When a surface Ir atom (bonded to 9 Ir, and to Si of the adsorbate; 0.1 Å above the adsorbate-free surface's top heavy atom) beside reacted SiMe2Cl2 (split into C2H6ClSi (on Ir) and Cl (on Ir)) on bare Ir(111) (coverage 0.98 per nm²) is calculated with r2SCAN+rVV10 (remark: other products may be lower), the shortest bond length Ir-Ir is 2.69 Å, the longest bond length Ir-Ir is 2.76 Å and the bond length Ir-Si (to the adsorbate) is 2.32 Å.